Task: estimate the DD-r2SCAN result for N on O's site next to W on Hf's site in HfZrO4 (Pc) (an ordered alloy, in its lowest form at each charge) (remark: not checked against measurements).
Answer: (+/0) charge transition level above the VBM 4.00 eV, pressure coefficient of the (+1/0) charge transition level with respect to the valence band edge 28 meV/GPa and pressure coefficient of the energy separation from the (+1/0) level up to the CBM -15 meV/GPa